Simulation summary

## AlGa₂N₃ (#44)
r²SCAN results
mass per unit volume: 5.206 g/cm3
average nearest-neighbor distance: 1.907 Å
length of lattice vector a: 3.154 Å
b lattice parameter: 9.462 Å
lattice parameter c: 4.456 Å
mean distance d_avg of the 4 nearest atoms from the Ga site: 1.952 Å

## AlInGaBSbAs₃ (#6)
r²SCAN results
mass per unit volume: 5.134 g/cm3
average nearest-neighbor distance: 2.331 Å
length of lattice vector a: 5.801 Å
b lattice parameter: 3.989 Å
lattice parameter c: 7.953 Å
conventional unit cell angle β: 90.21 °

## CdAlGaSe2Te2 (C2)
r²SCAN results
mass per unit volume: 4.993 g/cm3
average nearest-neighbor distance: 2.514 Å
length of lattice vector a: 8.399 Å
b lattice parameter: 11.27 Å
lattice parameter c: 5.997 Å
conventional unit cell angle β: 133.2 °

## Ga₂In₂BN₅ (#44)
HSE06 results
mass per unit volume: 6.472 g/cm3
average nearest-neighbor distance: 1.913 Å
length of lattice vector a: 3.138 Å
b lattice parameter: 3.138 Å
lattice parameter c: 23.44 Å
mean distance d_avg of the 4 nearest atoms from the In site: 2.110 Å

## gupeiite (triiron silicide), -3.6% uniaxial strain along [110]
r²SCAN results
mass per unit volume: 7.250 g/cm3
average nearest-neighbor distance: 2.441 Å
smallest first-neighbour distance of iron: 2.440 Å
longest center-to-vertex distance in the Fe coordination polyhedron: 2.455 Å
strain averaged over the two transverse directions: 2.326 %
observed: unstrained Fe3Si (D0_3, Fm-3m): density = 7.25 g/cm³ (from lattice parameters)

## Al₂Se₅ (#87)
r²SCAN results
mass per unit volume: 4.227 g/cm3
average nearest-neighbor distance: 2.451 Å
length of lattice vector a: 7.426 Å
lattice parameter c: 6.395 Å
mean distance d_avg of the 4 nearest atoms from the Al site: 2.414 Å

## Ni6CoSb (P-6m2)
r²SCAN results
mass per unit volume: 9.533 g/cm3
average nearest-neighbor distance: 2.485 Å
length of lattice vector a: 5.080 Å
lattice parameter c: 4.153 Å
mean distance d_avg of the 12 nearest atoms from the Co site: 2.537 Å

## double perovskite Ba₂ScSbO₆, +1.5% biaxial strain in the (001) plane
r²SCAN results
mass per unit volume: 6.293 g/cm3
average nearest-neighbor distance: 2.195 Å
smallest first-neighbour distance of oxygen: 1.988 Å
longest center-to-vertex distance in the O coordination polyhedron: 2.154 Å
out-of-plane strain ε⊥ for the (001) orientation: -0.923 %
observed: unstrained Ba2ScSbO6 (tetragonal): density = 6.54 g/cm³